Calculated properties

scalar-relativistic LDA gives a single gas-phase pair of neutral Re and Tl atoms (lowest-energy state found, with respect to the isolated atoms) (remark: not checked against measurements) a pair potential V(r) at r = 1 Å of 340.8 eV and a pair potential V(r) at r = 1.1 Å of 216.0 eV. scalar-relativistic Hartree-Fock gives an isolated pair of neutral Lu atoms (lowest electronic state found, relative to the separate atoms) (remark: not checked against measurements) a pair potential V(r) at r = 2.6 Å of -0.135 eV. scalar-relativistic LDA predicts that a single gas-phase pair of neutral La and Pb atoms (lowest-energy state found, with respect to the isolated atoms) (remark: not checked against measurements) has a pair potential V(r) at r = 0.9 Å of 592.1 eV, a pair potential V(r) at r = 1 Å of 375.8 eV and a pair potential V(r) at r = 1.1 Å of 243.0 eV.